Calculated properties

oxidative addition step Rh(acac)(CO) (g) + HF (g) → RhH(acac)F(CO) (g), acac: acetylacetonate by ωB97X-D3(BJ) (remark: a species has a lower, rearranged form) => F-H distance (broken bond, in the product) 2.54 Å, F-H Mayer bond order (broken bond, in the product) 0.00, Rh-F distance (new bond in the product) 1.93 Å, Rh-F Mayer bond order (new bond in the product) 0.75, Rh-H distance (new bond in the product) 1.49 Å, Rh-H Mayer bond order (new bond in the product) 0.99